formula, space group, theory, result, measured
orthorhombic KCo₂Al₈Si, Cmmm, DFT (r2SCAN), mass density 3.24 g/cm3; E_compound − E_competing phases -11 meV per atom; crystal binding energy relative to isolated atoms 3.94 eV per atom; density of states at the Fermi level 0.12 per eV per atom, -
rhombohedral CsTa(BO₃)₂, R3̄m, DFT (r2SCAN), mass density 5.01 g/cm3; E_compound − E_competing phases 19 meV per atom; crystal binding energy relative to isolated atoms 6.58 eV per atom, -
monoclinic CaMgN, C2/m, DFT (r2SCAN), mass density 2.15 g/cm3; E_compound − E_competing phases 69 meV per atom; crystal binding energy relative to isolated atoms 3.65 eV per atom; density of states at the Fermi level 0.23 per eV per atom, -
rhombohedral RhBO₃, R3̄c, DFT (r2SCAN), mass density 5.96 g/cm3; E_compound − E_competing phases -39 meV per atom; crystal binding energy relative to isolated atoms 5.79 eV per atom, -
HgNb2O6, Pbcn, DFT (r2SCAN), mass density 6.91 g/cm3; E_compound − E_competing phases -2 meV per atom; crystal binding energy relative to isolated atoms 5.73 eV per atom, -
Cs2Pd, Fm-3m, DFT (PBEsol), mass density 4.53 g/cm3; E_compound − E_competing phases 137 meV per atom, -
Hf2NH2, P-3m1, DFT (PBEsol), mass density 12.91 g/cm3; E_compound − E_competing phases 3 meV per atom; density of states at the Fermi level 0.30 per eV per atom, -
willemite-II Si3N4, I-43d, DFT (r2SCAN), mass density 3.48 g/cm3; E_compound − E_competing phases 100 meV per atom; crystal binding energy relative to isolated atoms 5.92 eV per atom, "Si3N4 (hexagonal): cohesive energy = 5.93 eV per atom (atomization energy from thermochemical data at 298 K); Si3N4 (β, P63/m): density = 3.196 g/cm³ (powder, X-ray density, X-ray diffraction)"
PdPtBe4, F222, DFT (r2SCAN), mass density 9.03 g/cm3; E_compound − E_competing phases 27 meV per atom; crystal binding energy relative to isolated atoms 4.70 eV per atom; density of states at the Fermi level 0.17 per eV per atom, -
monoclinic GeSiB₅, C2/m, r2SCAN+rVV10, mass density 3.42 g/cm3; E_compound − E_competing phases 33 meV per atom; crystal binding energy relative to isolated atoms 5.77 eV per atom, -
monoclinic BaAg₆Al₄Ge₂O₁₂, C2/m, DFT (r2SCAN), mass density 6.39 g/cm3; E_compound − E_competing phases 41 meV per atom; crystal binding energy relative to isolated atoms 5.08 eV per atom; density of states at the Fermi level 0.03 per eV per atom, -
orthorhombic ErTeI, Pmmn, rev-vdW-DF2, mass density 6.34 g/cm3; E_compound − E_competing phases 7 meV per atom, -
cubic Ni₄CoGeO₈, F4̄3m, r2SCAN+U, mass density 5.92 g/cm3; E_compound − E_competing phases 12 meV per atom, -
rhombohedral BaPbSn₂O₆, R3, r2SCAN+rVV10, mass density 8.18 g/cm3; E_compound − E_competing phases 24 meV per atom; crystal binding energy relative to isolated atoms 5.04 eV per atom, -
rhombohedral MoFe₅Al₂, R3̄m, revTPSS, mass density 7.70 g/cm3; density of states at the Fermi level 0.50 per eV per atom, -
orthorhombic AlNbO₃, Pmn2₁, DFT (r2SCAN), mass density 5.11 g/cm3; E_compound − E_competing phases 49 meV per atom; crystal binding energy relative to isolated atoms 6.61 eV per atom, -
BeMoO4, F-43m, DFT (PBEsol), mass density 2.37 g/cm3; E_compound − E_competing phases 7 meV per atom, -
ZnAlNOF6, P3, r2SCAN+D3, mass density 3.02 g/cm3; E_compound − E_competing phases 34 meV per atom, -
monoclinic FeVO₄ (iron vanadate), C2/m, r2SCAN+U, mass density 4.05 g/cm3; E_compound − E_competing phases 28 meV per atom, FeVO4 (P-1): density = 3650 kg/m³
monoclinic HgSn₃SbAs, P2₁/m, r2SCAN+rVV10, mass density 7.90 g/cm3; E_compound − E_competing phases 69 meV per atom; crystal binding energy relative to isolated atoms 2.80 eV per atom; density of states at the Fermi level 0.40 per eV per atom, -
monoclinic CaNb₂O₆ (calcium metaniobate), C2/m, r2SCAN+U, mass density 4.31 g/cm3; E_compound − E_competing phases 16 meV per atom, "CaNb2O6 (fersmite, Pbcn): density = 4.79 g/cm³ (natural mineral, about 6 wt% rare-earth oxides and 2 wt% TiO2)"
rhombohedral GaAlGe₄As₂, R3m, r2SCAN+rVV10, mass density 4.91 g/cm3; E_compound − E_competing phases 30 meV per atom; crystal binding energy relative to isolated atoms 3.87 eV per atom, -
tetragonal TlInGaPb₃, P4/nmm, DFT (r2SCAN), mass density 9.93 g/cm3; E_compound − E_competing phases 41 meV per atom; crystal binding energy relative to isolated atoms 2.60 eV per atom; density of states at the Fermi level 0.44 per eV per atom, -
cubic Pd₆ThO₈, Fm3̄m, SCAN, mass density 7.28 g/cm3, -